Computed values

compound, case, method, remark, result
dissociation of adsorbed HCl into Cl* and H* on Ru(0001) at a Cl precoverage of 6.9 nm⁻², slab cell with a surface area of 1.02 nm², harmonic transition-state theory on r2SCAN+rVV10//rev-vdW-DF2, the same calculation in rev-vdW-DF2 missed its lab check on clean surfaces' barriers; any barrier to entering the layer is left out; the saddle is mainly another motion than the bond's breaking, "log10(reaction probability per collision from the gas) at 300 °C, site blocking by the layer ignored -1.2"
the reaction Mo(N(CH3)2)4* → Mo(N(CH3)2)3* + N(CH3)2* on Mo(110) precovered with 11.4 Si per nm², 1.75 nm² cell, harmonic transition-state theory on rev-vdW-DF2, "this method missed its lab check on clean surfaces' barriers; the surface itself rearranges; DFT didn't follow the whole path; may be too fast, as any rise to the separated fragments isn't counted", base-10 logarithm of the reactive sticking coefficient at 300 °C 0.0
reaction Ir(cod)(Cp)* → Ir(Cp)* + cod* on Ir(211) precovered with 5.5 H per nm², "1.82 nm² cell, cod: 1,5-cyclooctadiene", harmonic transition-state theory on RPBE//rev-vdW-DF2, "the barrier may be far too high, as the path may not begin at the reactant's lowest pose; DFT didn't follow the whole path; may be too fast, as any rise to the separated fragments isn't counted", "log10(reaction probability per collision from the gas) at 300 °C, site blocking by the layer ignored -11.1"
RhF6* → RhF5* + F* on Rh(111) already carrying 9.9 × 10¹⁴ Si adatoms/cm², slab cell with a surface area of 1.01 nm², harmonic transition-state theory on r2SCAN+rVV10//rev-vdW-DF2, "the same calculation in rev-vdW-DF2 missed its lab check on clean surfaces' barriers; the slab's lower magnetic state isn't used; may be too fast, as any rise to the separated fragments isn't counted; further bonds break past the saddle", base-10 logarithm of the reactive sticking coefficient at 300 °C 0.0
the reaction Ni(CH2CHCH2)2* → Ni(CH2CHCH2)(CH2CHCH)* + H* on Al/Ni-terminated NiAl(110) precovered with 5.3 C2H5 per nm², 0.94 nm² cell, harmonic transition-state theory on RPBE//rev-vdW-DF2, "the layer has a lower arrangement that the search missed; the layer rearranges into a higher form than its reference, and a lower one may exist; may be too fast, as any rise to the separated fragments isn't counted", "log10(reaction probability per collision from the gas) at 300 °C, site blocking by the layer ignored -38.2"